Formula & Space group & Functional & Remark & Formation energy [eV/atom] \\
\hline
CaY$_{2}$Te$_{3}$ & #164 & rMS-RPBEl & - & -1.47 \\
ZrRuCu$_{2}$ & #123 & vdW-DF-cx & - & -0.21 \\
MgPbZnSnTe$_{4}$ & #10 & SG4 & - & -0.37 \\
AgCd$_{2}$GaTe$_{4}$ & #121 & optPBE-vdW & - & -0.34 \\
VSnO$_{4}$ & #109 & r2SCAN meta-GGA & - & -2.20 \\
CsNaO & #129 & r2SCAN meta-GGA & - & -1.26 \\
Cu$_{3}$AgIn & #8 & r2SCAN meta-GGA & - & 0.05 \\
Pt2Zn2Ga & P-3m1 & MS1 & - & -0.50 \\
LaCu$_{2}$Pt$_{3}$ & #65 & BEEF-vdW & - & -0.65 \\
Rb$_{2}$CaCl$_{2}$Br$_{2}$ & #139 & PET-MAD-S 1.6 (machine-learned potential) & - & -2.40 \\
Na$_{2}$YAgI$_{2}$Br$_{4}$ & #1 & HSE06 hybrid DFT & - & -1.58 \\
Mo$_{3}$TiC$_{2}$Sn$_{2}$ & #156 & GGA-PBEsol & - & -0.29 \\
SrPt$_{3}$O$_{6}$ & #65 & r2SCAN meta-GGA & - & -1.19 \\
BeCu$_{2}$GeS$_{4}$ & #121 & GGA-PBEsol & - & -0.53 \\
ZrNi$_{2}$Si$_{2}$ & #139 & r2SCAN meta-GGA & - & -0.85 \\
YInS$_{2}$ & #194 & HSE06 hybrid DFT & - & -1.58 \\
Ag4BrCl3 & Amm2 & GGA-PBEsol & - & -0.38 \\
Hf$_{2}$NbN$_{2}$ & #166 & r2SCAN+rVV10 & - & -1.37 \\
TiCoIrSn & I-4m2 & GGA-PBEsol & - & -0.48 \\
Hf2PtNiGe2 & R3m & TPSS & - & -0.81 \\
Ba$_{2}$As & #225 & PET-OMat-S (machine-learned potential) & - & -0.87 \\
HfVN$_{2}$ & #174 & HSE06 hybrid DFT & doubtful: it includes the strain energy of another functional's geometry & -1.17 \\
Al$_{4}$N$_{3}$P & #25 & SCAN & doubtful: it includes the strain energy of another functional's geometry & -1.24 \\
TiMoS$_{2}$Te$_{2}$ & #156 & HSE06+D3(BJ) & - & -0.85 \\
Hf$_{3}$TaCN$_{3}$ & #71 & GGA-PBEsol & - & -1.53 \\
CuGaTeSe & #9 & SCAN+rVV10 & doubtful: it includes the strain energy of another functional's geometry & -0.37 \\
Cd$_{2}$SnSiN$_{4}$ & #82 & PET-OMAD-S (machine-learned potential) & - & -0.27 \\
BaMn2Bi2 & P-3m1 & r2SCAN meta-GGA & not the ground state & -0.44 \\
Nb$_{4}$Ru & #87 & r2SCAN meta-GGA & - & -0.20 \\
Zr$_{2}$CN & #99 & vdW-DF-cx & doubtful: it includes the strain energy of another functional's geometry & -1.53 \\
IrAg$_{2}$CuAl$_{4}$ & #156 & GGA-PBEsol & - & -0.29 \\
ZrTiMoCu & #216 & MS-PBEl & - & -0.08 \\